Formula & Space group & System & Method & Remark & Result \\
\hline
baddeleyite-type HfO$_2$ & - & Os atom occupying a Hf lattice site (Os$_{Hf}$), total magnetization (μB): 1 for q = +3, 2 for q = +2 & DD-r²SCAN & such values missed their lab check & vertical emission energy if radiative (electron capture at charge +3) 4.97 eV \\
4H-SiC & - & Fe at an interstitial site (Fe$_{i}$), total magnetic moment 0 μB for q = +2 and 1 μB for q = +1, metastable configuration at q = +1 & DFT (r2SCAN) & such energies were too low in their lab check & vertical emission energy if radiative (electron capture at charge +2) 1.32 eV; vertical photoionization energy (electron release from charge +1) 2.04 eV; vertical emission energy if radiative (hole capture at charge +1) 0.57 eV; vertical photoionization energy (hole release from charge +2) 1.29 eV \\
beta-Si$_3$N$_4$ & - & Se atom occupying a N lattice site (Se$_{N}$), 3-fold Si-coordinated N site, mean distance 1.73 Å, total magnetic moment 1 μB for q = +2 and 0 μB for q = +1, metastable configuration for q = +1 & DFT (r2SCAN) & one charge would lose its carrier to a band; such energies were too low in their lab check & vertical emission energy if radiative (electron capture at charge +2) 4.40 eV; vertical photoionization energy (hole release from charge +2) 0.59 eV \\
diamond cubic Si & Fd$\bar{3}$m, No. 227 & Au–F complex (Au$_{Si}$–F$_{i}$), total magnetization (μB): 1 for q = +1, 2 for q = 0 & hybrid DFT (HSE06) & it has rearranged away from the named sites; the spin is unsure; such energies were too low in their lab check & vertical emission energy if radiative (electron capture at charge +1) 0.65 eV; vertical photoionization energy (electron release from charge 0) 0.85 eV; vertical emission energy if radiative (hole capture at charge 0) 0.29 eV; vertical photoionization energy (hole release from charge +1) 0.49 eV \\
wurtzite GaN & - & Sr atom occupying a Ga lattice site (Sr$_{Ga}$), total magnetization (μB): 1 for q = 0, 0 for q = -1 & HISS & such values missed their lab check & vertical emission energy if radiative (electron capture at charge 0) 2.17 eV; vertical photoionization energy (electron release from charge -1) 3.64 eV; vertical emission energy if radiative (hole capture at charge -1) 0.41 eV; vertical photoionization energy (hole release from charge 0) 1.89 eV \\
α-quartz SiO$_2$ & - & Ir atom occupying a Si lattice site (Ir$_{Si}$), total magnetization (μB): 1 for q = +2, 0 for q = +1 & DFT (r2SCAN) & one charge would lose its carrier to a band; such energies were too low in their lab check & vertical emission energy if radiative (electron capture at charge +2) 5.89 eV; vertical photoionization energy (hole release from charge +2) 0.72 eV \\